[rev-vdW-DF2] otherwise H-terminated Si(001)-2×1, band of the Si-H stretch of SiH bonded to three Si (one mode per cell) at the reacting site after the step Si2H6(g) → Si2H5* + H* (at the two atoms of one dimer (bare Si and bare Si)), lateral cell size 2.4 nm² (remark: the product may have lower forms): average interatomic distance in the bonds that stretch = 1.506 Å
[rev-vdW-DF2] a-SiO2 terminated by OH at an areal density of 4.1 nm⁻², band of the Si-O stretch of OH bonded to Si (mixed with the motion of the slab's own bonds; symmetric Si-O stretch of OH bonded to Si; the lower in wavenumber of 2 such; one mode per cell) at the reacting site after the step O-H* + SiMe3Cl → O-SiMe3* + HCl, lateral cell size 1.5 nm² (remark: one small patch, and a learned potential made the glass; the product may have lower forms): average interatomic distance in the bonds that stretch = 1.646 Å